DFT results

Pb<sub>4</sub>P<sub>2</sub>IBr (P2/m) (using the Ba<sub>4</sub>P<sub>2</sub>IBr cell parameters) was studied in PBEsol (remark: without LO-TO splitting), where its highest-frequency Γ mode without LO–TO splitting equals 174 cm^-1. Ag<sub>3</sub>VTe<sub>4</sub> (P-43m) ((110)-plane biaxial strain: +2%) was studied in PBEsol (remark: without LO-TO splitting), where its highest-frequency Γ mode without LO–TO splitting equals 260 cm^-1. Cu<sub>2</sub>InGaS<sub>4</sub> (I-4) (sheared by +5.4% between the [001] and [110] axes) was studied in PET-OMat-S (machine-learned potential) (remark: without LO-TO splitting), where its highest-frequency Γ mode without LO–TO splitting equals 327 cm^-1. Within r2SCAN, Al<sub>5</sub>NAs<sub>4</sub> (R3m) (remark: without LO-TO splitting) is found to have a highest-frequency Γ mode without LO–TO splitting of 703 cm^-1. Within PBE0, Pb<sub>2</sub>Ag<sub>2</sub>SeTeF<sub>2</sub> (P4mm) (remark: without LO-TO splitting) is found to have a highest-frequency Γ mode without LO–TO splitting of 241 cm^-1. Within PBEsol, Ca4Ni (Pm-3m) (remark: without LO-TO splitting) is found to have a highest-frequency Γ mode without LO–TO splitting of 208 cm^-1. HfSi<sub>2</sub> (Cmcm) (using the NbSi<sub>2</sub> cell parameters) was studied in HSE06 (remark: without LO-TO splitting), where its highest-frequency Γ mode without LO–TO splitting equals 505 cm^-1. Within r2SCAN+rVV10, Sn<sub>2</sub>F<sub>3</sub>Br (Cmcm) (remark: without LO-TO splitting) is found to have a highest-frequency Γ mode without LO–TO splitting of 423 cm^-1. Within HSE06, NbNiSi<sub>2</sub> (P4/nmm) (remark: without LO-TO splitting) is found to have a highest-frequency Γ mode without LO–TO splitting of 395 cm^-1. SrPdO<sub>3</sub> (P6<sub>3</sub>22) was studied in SevenNet-l3i5 (machine-learned potential) (remark: without LO-TO splitting), where its highest-frequency Γ mode without LO–TO splitting equals 551 cm^-1. K<sub>2</sub>TlTaSe<sub>4</sub> (I-42m) ((001)-plane biaxial strain: -3.6%) was studied in PBEsol (remark: without LO-TO splitting), where its highest-frequency Γ mode without LO–TO splitting equals 271 cm^-1. Within PBEsol, InAl<sub>3</sub>P<sub>3</sub>Sb (P3m1) (using the InAl<sub>3</sub>P<sub>3</sub>As cell parameters) (remark: without LO-TO splitting) is found to have a highest-frequency Γ mode without LO–TO splitting of 478 cm^-1.